Computed values

At the HSE06 level, substitutional K on the Sr site (KSr) in CaPt7Si2Sr2 (space group C2/m) (1 out of 6) shows a substitutional energy of 1.74 eV.

According to HSE06, substitutional Ta on the Ti site (TaTi) (14-fold site) in RuTi3 (space group P4/mmm) (1 out of 24) has a substitutional energy of -0.20 eV.

At the PET-OMat-S (machine-learned potential) level, Sc substituting for Mg (site 2 of 2) in MgBiO3 (space group R3) (1 in 8) shows a substitutional energy of -2.95 eV.

According to HSE06, Sn substituting for Ga (site 2 of 3) in Mg2CuGa8 (space group Cmmm) (1 in 24) has a substitutional energy of 0.28 eV.

According to r²SCAN+SOC, Na substituting for Sn in α-Sn (space group Fd-3m) (1 in 32) (remark: doubtful: it includes the strain energy of another functional's geometry) has a substitutional energy of 1.67 eV.

According to vdW-DF-C09, Ag substituting for Hg in HgZnO2 (space group I-42d) (1 in 8) (remark: doubtful: it includes the strain energy of another functional's geometry) has a substitutional energy of 1.30 eV.

According to LAK, Si substituting for Sn (site 1 of 2) in SnGe (space group P-4m2) (1 in 16) (remark: doubtful: it includes the strain energy of another functional's geometry) has a substitutional energy of 0.24 eV.

According to r²SCAN+rVV10, substitutional Fe on the Cu site (FeCu) in Cu3Pt (space group Pm-3m) (1 out of 24) has a substitutional energy of -0.04 eV.

At the vdW-DF3-opt2 level, substitutional Hf on the La site (HfLa) in LaScZn2 (space group P4/mmm) (1 out of 8) (remark: doubtful: it includes the strain energy of another functional's geometry) shows a substitutional energy of 0.96 eV.

At the LDA level, substitutional P on the N site (PN) in Cl3La4NS3 (space group P63mc) (1 out of 4) (remark: doubtful: it includes the strain energy of another functional's geometry) shows a substitutional energy of 3.77 eV.

At the MACE-MPA-0+D3(BJ) (machine-learned potential) level, substitutional Cd on the Zn site (CdZn) in As4In2SnZn (space group I-42m) (1 out of 4) shows a substitutional energy of 0.25 eV.

At the PBEsol level, substitutional K on the Na site (KNa) (site 1 of 2) in Cl6Na2SnSr (space group R3) (1 out of 8) shows a substitutional energy of -0.23 eV.

At the BLYP level, substitutional Ta on the Ti site (TaTi) (next to 4 Al and 8 Co) in Al3Co6NbTi2 (space group Pmm2) (1 out of 8) (remark: doubtful: it includes the strain energy of another functional's geometry) shows a substitutional energy of 0.92 eV.

At the vdW-DF2 level, Zr substituting for Hf in HfPd3 (space group Pm-3m) (1 in 8) (remark: doubtful: it includes the strain energy of another functional's geometry) shows a substitutional energy of 0.11 eV.

According to r²SCAN+SOC, substitutional Mg on the Ag site (MgAg) (4-fold site) in Ag2BaBiP (space group P4/nmm) (1 out of 16) (remark: doubtful) has a substitutional energy of -1.17 eV.

At the HSE06 level, Ni substituting for Ga in Ga2Te5 (space group I4/m) (1 in 8) shows a substitutional energy of 1.53 eV.

At the PBEsol level, Pb substituting for Sn in Cd2Sn2PSb3 (space group C2) (1 in 8) shows a substitutional energy of 0.54 eV.

At the HSE06 level, Sr substituting for La in LaIrPdAs2 (space group P4/nmm) (1 in 8) shows a substitutional energy of 1.40 eV.

At the OFR2 level, Ga substituting for Zn (next to 4 Ir and 6 Zn) in SrIr5Zn7 (space group C2) (1 in 14) (remark: doubtful: it includes the strain energy of another functional's geometry) shows a substitutional energy of -0.37 eV.

At the r²SCAN+rVV10+SOC level, Sb substituting for Bi in Ti4MoBi (space group C2/m) (1 in 6) (remark: doubtful: it includes the strain energy of another functional's geometry) shows a substitutional energy of -1.05 eV.

According to vdW-DF2, Pt substituting for Ag (11-fold site) in Au2Ag7 (space group P-62m) (1 in 21) (remark: doubtful: it includes the strain energy of another functional's geometry) has a substitutional energy of -0.10 eV.

At the HSE06 level, substitutional Ta on the W site (TaW) in Cl4OW (space group I4) (1 out of 5) (remark: doubtful: it includes the strain energy of another functional's geometry) shows a substitutional energy of -0.83 eV.

According to r2SCAN, S substituting for At in Ca2SbAt (space group R-3m) (1 in 7) has a substitutional energy of 0.40 eV.

According to HSE06, substitutional Zr on the Ta site (ZrTa) (site 1 of 3) in C2N3Nb2Ta3 (space group P3m1) (1 out of 12) has a substitutional energy of 0.50 eV.